| Compound | System | Theory | Voronoi spin population of the atom [electrons] |
|---|---|---|---|
| low quartz (silica) | aluminum–aluminum complex (Al_{Si}–Al_{Si}), charge -1, spin 1/2, about C1 symmetry, nucleus: Si with 4 O at 1.58 to 1.62 Å, 3.47 Å from the atom with the most spin | r2SCAN on HSE06 geometries | 0.000 |